Q: What does HSE give for K₂Pb₂Te₃ [No. 199]?
A: The calculated min. direct gap is 1.74 eV and the calculated band gap in the presence of spin-orbit coupling is 0.83 eV.